hcp Mg in P63/mmc, no. 194, +1.5% biaxial strain parallel to (0001), zero out-of-plane strain
functional: PBE
average DOS within approximately ±0.2 eV of the Fermi level: 0.433 states/eV per atom
average electron speed at the Fermi level: 9.518 10⁵ m/s
orientationally averaged unscreened plasma frequency: 7.839 eV
bare in-plane plasma frequency ω_p,ab: 7.656 eV
c-axis Drude plasma frequency: 8.193 eV
⟨ρλ⟩ (orientational average): 9.519 10⁻¹⁶ Ω m²

BaAu5 in P6/mmm
functional: PBEsol
average DOS within approximately ±0.2 eV of the Fermi level: 0.426 states/eV per atom
orientationally averaged unscreened plasma frequency: 5.196 eV
bare in-plane plasma frequency ω_p,ab: 4.046 eV
c-axis Drude plasma frequency: 6.946 eV
⟨ρλ⟩ (orientational average): 14.36 10⁻¹⁶ Ω m²
basal-plane ρλ: 19.48 10⁻¹⁶ Ω m²